Calculations on a lithium atom occupying a magnesium lattice site (8-fold site) in Mg4Au5Cu intermetallic (P4/mmm) (1 of 16 replaced) with r2SCAN+SOC yield a density of states within about 0.4 eV of the Fermi level of 0.265 states/eV per atom.
With PBEsol+D3(BJ), we obtain for a neutral gallium-on-lithium antisite (site 1 of 2) in cesium lithium gallium oxide Cs2Li3GaO4 (Ibam) (40-atom simulation cell, with respect to the elemental phases) (remark: doubtful: it includes the strain energy of another functional's geometry) a defect formation energy of 3.70 eV.
Calculations on a (100) slab of iridium indium oxide IrIn2O6 (Pnnm) (10.0 Å thick film) with r2SCAN meta-GGA yield a mean distance to the nearest neighbour of 1.954 Å, a distance between the film's outermost nuclei of 9.392 Å and a shortest distance between two atoms of 1.831 Å.
Calculations on a (110) slab of FeCo5 intermetallic (P4/mmm) (6.9 Å thick film) with DFT (PBEsol) yield a surface energy of 2.95 J/m².
Calculations on an arsenic atom occupying an oxygen lattice site (6-fold site) in T′-CuLa2O4 (I4/mmm) (1 of 20 replaced) with HSE06 hybrid DFT yield a density of states within about 0.4 eV of the Fermi level of 0.065 states/eV per atom.
Calculations on Mo3NbS4Se4 (Pmm2) with r2SCAN meta-GGA yield a density of states within about 0.4 eV of the Fermi level of 0.317 states/eV per atom.
With HSE06 hybrid DFT, we obtain for a lead atom occupying a bismuth lattice site in sodium bismuth zirconium oxide NaBiZr2O6 (R3) (1 of 4 replaced) a theoretical widest gap near the Fermi level of 2.807 eV, a theoretical gap between filled and empty levels of 1.096 eV, a net spin moment of the cell of 1 μB and a largest spin moment on one atom of 0.206 μB.
With r2SCAN+D3(BJ), we obtain for a neutral selenium vacancy (site 7 of 9) in Pt5SSe9 (P3m1) (45-atom simulation cell, with respect to the elemental phases) a defect formation energy of 2.05 eV.